1. tetragonal Ru3MnSi2 (#123): r2SCAN + SOC magnetic anisotropy energy density 0.088 MJ/m³, MAE 0.042 meV per magnetic atom